Computed values

- MgI2 (P63mc): PBE+D3(BJ) static dielectric constant 7.4
- Cd8Se3Te5 (Pm), Pm site ordering, fraction of unlike pairs = 50%: HSE (remark: doubtful: it includes the strain energy of another functional's geometry) energy relative to the Pm order with 46% unlike pairs -4.265 meV/atom
- PtVSi (F-43m): HSEsol largest spin moment on one atom 1.183 μB
- WTa (Cmmm): MACE-MPA-0 (machine-learned potential) (remark: without LO-TO splitting) highest zone-center phonon frequency 179 cm-1
- TaZrGe2 (Pmm2): PW91 volume 18.3 Å³/atom
- Ba2Si3Ge (Imm2), +3% uniaxial strain parallel to [010]: GGA-PBEsol longest distance from Si to its first shell of neighbours 2.531 Å, mean transverse strain -0.832 %
- ReVS4, isolated sheet: HSE calculated band gap 1.65 eV
- AlYO3 (I4/mcm), pressurized to 16 GPa: HSE06@PBE calculated smallest direct gap 5.563 eV
- Ti6ZnSn (P-6m2), +0.5% biaxial strain in the (11-20) plane: GGA-PBEsol energy relative to the unstrained cell 0.336 meV/atom, mean in-plane stress, positive in tension 1.034 GPa
- TiNbPb2O6 (P4/mmm), +1% uniaxial strain parallel to [110]: r²SCAN net magnetic moment 0.07 μB/atom
- Co2Cu3 (R-3m): GGA-PBE density of states within about 0.2 eV of the Fermi level 0.505 states/eV per atom, spin polarisation near the Fermi level -38.45 %, largest spin moment on one atom 1.677 μB
- Ga2Ni2HfSr (Imm2), pressurized to 0.5 GPa: WC density of states within about 0.2 eV of the Fermi level 0.687 states/eV per atom
- Sn8AuPd (C222): r²SCAN volume 24.8 Å³/atom
- Ru4SiPb (P-6m2): r²SCAN net magnetic moment 0.47 μB/atom
- V2Rb2OF10 (P2/c): PBE+U largest spin moment on one atom 0.000 μB
- GaInO3 (R3c), +1.6% strain along [11-20], no Poisson relaxation: GGA-PBEsol (remark: without LO-TO splitting) highest zone-center phonon frequency 616 cm-1
- Zr2N2ClBr (Pmm2), under biaxial strain of +1.6% in the (001) plane: PBE+D3(BJ) longest distance from N to its first shell of neighbours 2.164 Å, strain normal to the (001) plane -1.583 %
- In2ZnCe2Li (P-6m2): GGA-PBE net magnetic moment 0.28 μB/atom
- PdFeAsCl (Pmm2): rev-vdW-DF2 net magnetic moment 0.71 μB/atom
- Sn8CoLu4 (Pmm2): GGA-PBE lattice constant a 4.381 Å, lattice constant b 4.390 Å, lattice constant c 16.43 Å
- BiSbSeTe2, isolated sheet: HSE calculated smallest direct gap 1.434 eV
- Zn2Cd4Se3Te3 (P3m1): PET-OMAD-S (machine-learned potential) volume 29.1 Å³/atom
- Mo4N3 (I4/mmm), at 4 GPa: SCAN calculated band gap 0.00 eV
- monoclinic LaTaO4 (P21/c): LDA calculated smallest direct gap 3.500 eV